Task: estimate the HSE06 hybrid DFT result for BaSiSe3 [C2/m].
Answer: mean atomic volume 29 A^3/atom

Q: What does DFT-LDA give for GeSiC2 [R3m]?
A: The mean atomic volume is 11 A^3/atom.